First-principles data

Formula	Space group	Case	Theory	Remark	Result
InCuSrS₃	P2₁/m, No. 11	point defect Sr_In, under the most favorable growth conditions for the defect	r²SCAN with HSE06 band edges	further charges may be stable	ΔHf (EF = E_VBM + Eg/2) 0.17 eV
RhLaC₂	P4₁, No. 76	-	r2SCAN	-	first-neighbor distance r(C–C) 1.35 angstrom; shortest Rh–C bond length 2.07 angstrom; shortest La–C bond length 2.83 angstrom